DFT results

According to PBE+U, KZnFeF<sub>6</sub> [Imma] has a largest on-site spin moment of 4.420 Bohr magnetons.
At the EAM (force field) level, fcc Pt shows a K<sub>0</sub> of 281 GPa. Experiment gives it a bulk modulus of 278 GPa (compressibility).